DFT results

Crystal & Symmetry & Case & Functional & Result \\
\hline
Ba8NBi4F & C2/m & -0.5% uniaxial strain along [001] & AM05 & atomic volume 37.7 Å^3/atom \\
WVC2 & Pmm2 & -2.25% biaxial strain in the (100) plane & revPBE & computed bandgap 0.00 eV \\